Computed values

Within r²SCAN, Na2LaBiS4 (sodium lanthanum bismuth sulfide) (space group #10) is found to have a volume of 24.7 Å³/atom.
Al2Ge2O8Sr (space group #147) was studied in PBEsol, where its volume equals 14.6 Å³/atom.